Calculated properties

C7 Nb2 S1 Ta8 (Cm, no. 8), dopants close together
functional: optB88-vdW
density of states within about 0.4 eV of the Fermi level: 0.361 states/eV per atom

Co1 Fe4 Mn2 Ni4 Pd1 (Pmm2, no. 25)
functional: DFT-PBEsol
density of states within about 0.4 eV of the Fermi level: 1.127 states/eV per atom
spin polarisation near the Fermi level: 2.56 %
largest spin moment on one atom: 2.970 μB
energy of mixing from Mn2Fe4CoNi5 and Mn2Fe4CoPd5 in the Pmm2 structure: 17.93 meV/atom

Ag1 Bi1 In1 (F4̄3m, no. 216), neutral silver antisite on the indium site (AgIn), 24-atom supercell
functional: MS-B86bl
remark: doubtful
density of states within about 0.4 eV of the Fermi level: 0.486 states/eV per atom

Cu6ZnAl (P-6m2), neutral C interstitial, 24-atom cell
functional: BEEF-vdW
density of states within about 0.4 eV of the Fermi level: 0.277 states/eV per atom

Ga3 In2 Sb5 (F222, no. 22), germanium incorporated on the antimony sublattice (GeSb) (next to 4 In and 2 Sb), sublattice concentration 1/15
functional: DFT-r2SCAN
density of states within about 0.4 eV of the Fermi level: 0.377 states/eV per atom

Al2 Fe1 Mn1 Rh2 Ti2 (P4̄m2, no. 115), neutral missing rhodium atom (VRh) (site 1 of 2), 32-atom supercell
functional: DFT-r2SCAN
remark: doubtful
density of states within about 0.4 eV of the Fermi level: 0.522 states/eV per atom
spin polarisation near the Fermi level: -36.03 %
net spin moment of the cell: 8.032 μB
largest spin moment on one atom: 2.648 μB

La6 Rh1 Sb2 (P31m, no. 157), neutral nitrogen in an interstitial position (Nᵢ), 27-atom supercell
functional: vdW-DF-cx
density of states within about 0.4 eV of the Fermi level: 1.062 states/eV per atom

Al4 Co6 Ga2 In1 Zn1 (C2/m, no. 12)
functional: vdW-DF2
density of states within about 0.4 eV of the Fermi level: 0.533 states/eV per atom
spin polarisation near the Fermi level: 8.89 %
largest spin moment on one atom: 0.276 μB

Mo3 S4 Se4 Ta1 (P1, no. 1), tellurium incorporated on the selenium sublattice (TeSe) (site 3 of 4), sublattice concentration 1/8
functional: r²SCAN+D3(BJ)
density of states within about 0.4 eV of the Fermi level: 0.283 states/eV per atom

Rh3 Sn4 (P1̄, no. 2)
functional: DFT (LDA)
density of states within about 0.4 eV of the Fermi level: 0.534 states/eV per atom

C4 Nb1 Si2 Ti1 (P3m1, no. 156), neutral oxygen in an interstitial position (Oᵢ), 32-atom supercell
functional: DFT-PBEsol
density of states within about 0.4 eV of the Fermi level: 0.181 states/eV per atom

Hf2 Ir1 Mn3 Ti2 (Pmmm, no. 47)
functional: DFT-r2SCAN
remark: doubtful
density of states within about 0.4 eV of the Fermi level: 0.709 states/eV per atom
spin polarisation near the Fermi level: -68.89 %
shear modulus (Hill average): 73.01 GPa
Young's modulus (Hill average): 188.7 GPa
largest spin moment on one atom: 1.345 μB
energy of mixing from Hf4Mn3Ir and Ti4Mn3Ir in the Pmmm structure: 42.40 meV/atom

Cr1 V5 (Cmmm, no. 65), neutral vanadium antisite on the chromium site, 24-atom supercell
functional: DFT (LDA)
density of states within about 0.4 eV of the Fermi level: 1.448 states/eV per atom

Cl1 Pd6 Se7 (Pm, no. 6), dopants close together
functional: DFT (LDA)
density of states within about 0.4 eV of the Fermi level: 0.587 states/eV per atom

Cu4 Ge1 P3 Sr2 (P4̄m2, no. 115), neutral missing copper atom (VCu) (site 2 of 3), 40-atom supercell
functional: DFT-PBEsol
density of states within about 0.4 eV of the Fermi level: 0.324 states/eV per atom

Ge1 Mn2 S4 (Fd3̄m, no. 227)
functional: v2-sregTM
density of states within about 0.4 eV of the Fermi level: 0.349 states/eV per atom
spin polarisation near the Fermi level: 56.40 %
largest spin moment on one atom: 4.211 μB
experiment: Ge1 Mn2 S4 (orthorhombic, Pnma): ordered moment 4.7 μB (for Mn, 4.2 K)

Mg2 Y1 (I4₁/amd, no. 141), tantalum incorporated on the yttrium sublattice (TaY), sublattice concentration 1/8
functional: vdW-DF2
density of states within about 0.4 eV of the Fermi level: 0.976 states/eV per atom

Hf₂PbC (hafnium lead carbide) (P6₃/mmc, no. 194), silicon incorporated on the carbon sublattice (SiC), sublattice concentration 1/8
functional: r²SCAN+SOC
density of states within about 0.4 eV of the Fermi level: 0.380 states/eV per atom

In1 Pt1 Sr1 (P31m, no. 157), lead incorporated on the indium sublattice (PbIn), sublattice concentration 1/9
functional: HSE12
density of states within about 0.4 eV of the Fermi level: 0.373 states/eV per atom

Sc2GeTe (R-3m), Sb substituting for Te, 1 in 7
functional: AM05
density of states within about 0.4 eV of the Fermi level: 0.307 states/eV per atom

Au14 Cu1 Ge1 (Amm2, no. 38), neutral copper antisite on the gold site (CuAu) (site 2 of 7), 32-atom supercell
functional: DFT-HSE06
density of states within about 0.4 eV of the Fermi level: 0.272 states/eV per atom

Heusler TiCo₂Al (Fm3̄m, no. 225), vanadium incorporated on the titanium sublattice, sublattice concentration 1/8
functional: DFT-PBEsol
density of states within about 0.4 eV of the Fermi level: 0.600 states/eV per atom
spin polarisation near the Fermi level: 40.06 %
net spin moment of the cell: 8.843 μB
largest spin moment on one atom: 0.632 μB

BaMg6Ag2 (P4/mmm), neutral Mg-on-Ag antisite, 36-atom cell
functional: optB88-vdW
density of states within about 0.4 eV of the Fermi level: 0.514 states/eV per atom

Ga5 La1 Rh1 (P4/mmm, no. 123), indium incorporated on the gallium sublattice (InGa) (12-fold site), sublattice concentration 1/20
functional: DFT-r2SCAN
density of states within about 0.4 eV of the Fermi level: 0.323 states/eV per atom

As4 Bi1 La5 (I4/mmm, no. 139)
functional: TASK
density of states within about 0.4 eV of the Fermi level: 0.039 states/eV per atom

Hf3Ti2Se8Te2 (Cm)
functional: r²SCAN+D3(BJ)
density of states within about 0.4 eV of the Fermi level: 0.261 states/eV per atom

B4 Cr1 Ta1 (P6/mmm, no. 191), titanium incorporated on the chromium sublattice (TiCr), sublattice concentration 1/4
functional: DFT-HSE06
density of states within about 0.4 eV of the Fermi level: 0.182 states/eV per atom
spin polarisation near the Fermi level: 16.34 %
net spin moment of the cell: 8.149 μB
largest spin moment on one atom: 2.819 μB

Ca3 Pt1 Zn8 (R3̄m, no. 166)
functional: vdW-DF-cx
density of states within about 0.4 eV of the Fermi level: 0.414 states/eV per atom

W3B (Cmcm)
functional: DFT-r2SCAN
density of states within about 0.4 eV of the Fermi level: 0.496 states/eV per atom

Al5 W1 (P6₃22, no. 182), lead incorporated on the tungsten sublattice (PbW), sublattice concentration 1/8
functional: DFT-HSE06
density of states within about 0.4 eV of the Fermi level: 0.249 states/eV per atom

Zr5GaSn2 (I4/mcm)
functional: r²SCAN+SOC
density of states within about 0.4 eV of the Fermi level: 0.885 states/eV per atom

Sr3Fe2SnO9 (P-3), neutral O vacancy (next to 2 Fe), 45-atom cell
functional: DFT-PBEsol
density of states within about 0.4 eV of the Fermi level: 0.254 states/eV per atom
spin polarisation near the Fermi level: -34.60 %
net spin moment of the cell: 23.48 μB
largest spin moment on one atom: 3.108 μB